First-principles data

Formula & Case & Functional & Remark & q (E$_{VBM}$ ≤ E$_{F}$ ≤ E$_{CBM}$, GaAs) [e] \\
\hline
Ga dangling bond (backed by two As and one O) with Ge in place of the Ga near the interface of Al2O3 on Ga-terminated GaAs(001) & 0.7 Å deep in GaAs, from interface 1 at its cation-terminated top (001) face bordering Al$_{2}$O$_{3}$ & r2SCAN meta-GGA & one site in one model; shallow levels aren't counted & 0.00 \\